First-principles data

r2SCAN+rVV10 predicts that TaNb3As2Sb2 in Pmm2 (remark: doubtful: it includes the strain energy of another functional's geometry) has a ΔH_f of -0.43 eV per atom.

PBEsol gives Zn6Te2SSe3 in C2 an electron effective mass m* of 0.10 m_e.

PET-MAD-S 1.6+D3(BJ) (machine-learned potential) gives an InGaAl2O6(10-10) slab in P-3m1 (8.2 Å thick film) a surface formation energy of 1.42 J m-2.

PBEsol gives the (11-20) surface of CdZnSeTe in R3m (8.6 Å film) an ionization energy of 5.46 eV.

HSE06@PBE gives Li2TaNbO6 in R-3 a calculated energy band gap of 4.82 eV.

PBE gives a Na3BiO4(1 0 0) slab in I-42m (5.2 Å thick film) a surface formation energy of 0.63 J m-2.

PBE predicts that Li4GeS2O2 in Cmcm has an atomic volume of 14.3 Å³/atom.

revTPSS predicts that a two-dimensional crystal of GeSb2Se4 in R3m (1 layer thick) (remark: doubtful: it includes the strain energy of another functional's geometry) has a ΔH_f of -0.25 eV per atom.

PBE predicts that Cs3Ba in Fm-3m has a bulk elastic modulus of 9 GPa.

PBEsol predicts that the point defect Cl_O (site 2 of 2) in HfZrGe2O8 in I-4 (1 of 16 replaced) has a cell length a of 4.980 Å, a lattice parameter c of 10.63 Å, a d_avg (doped site to nearest atom) of 2.343 Å and a ΔV/V (per-atom volumes) of 6.124 %.

PBE+D3(BJ) predicts that the (100) surface of InAl2P3 in Cmc21 (6.0 Å film) has a calculated direct band gap of 1.655 eV.

LDA gives SnSi2GeO8 in Pmmm (remark: doubtful: it includes the strain energy of another functional's geometry) a ΔH_f of -2.39 eV per atom.

revPBE gives a CdZn3S2Se2(11-20) slab in P3m1 (4.0 Å thick film) (remark: doubtful: it includes the strain energy of another functional's geometry) a surface formation energy of 0.19 J m-2.

MACE-MPA-0 (machine-learned potential) gives Cd2Hg3Se2Te3 in Imm2 (remark: without LO-TO splitting) a highest optical phonon frequency at Γ of 164 1/cm.

SevenNet-l3i5 (machine-learned potential) gives Mg2ZnAl2Si3N8 in Pm a bulk elastic modulus of 175 GPa.

PBE predicts that V2NbN3 in P-62m has an average DOS within approximately ±0.4 eV of the Fermi level of 0.268 states/eV per atom.

LDA predicts that Cd substituting for Au (next to 5 In and 3 Sn) in Au2In3Sn in R-3m (8.33% Cd) has an average DOS within approximately ±0.4 eV of the Fermi level of 0.334 states/eV per atom.

MACE-MPA-0 (machine-learned potential) gives the point defect V_La× in LaB6 in Pm-3m (28-atom supercell, B-rich conditions) a formation energy E_f of 0.72 eV.

r2SCAN gives a rocksalt ThSb(0 0 1) slab (15.7 Å thick film) a mean nearest-neighbor separation of 3.137 Å, a geometric slab thickness excluding atomic radii of 13.25 Å and a minimum atomic pair distance r_min of 3.060 Å.

LDA predicts that a two-dimensional crystal of As2Se3 in C2/m (1 layer thick) (remark: doubtful: it includes the strain energy of another functional's geometry) has a ΔH_f of -0.04 eV per atom.

SevenNet-l3i5 (machine-learned potential) gives a η-AuSn4(0 0 1) slab in Ccce (13.3 Å thick film) a surface formation energy of 0.28 J m-2.

B3LYP gives sinoite (Si2N2O) a calculated maximum gap around the Fermi energy of 6.746 eV and a calculated energy gap between occupied and unoccupied states of 6.746 eV.

r2SCAN predicts that NaLiTaNbO6 in C2 has a calculated maximum gap around the Fermi energy of 4.307 eV and a calculated energy gap between occupied and unoccupied states of 4.307 eV.

PW91 predicts that a Li2SbNbO6(0 1 0) slab in Amm2 (10.0 Å thick film) has an ionization energy of 7.48 eV.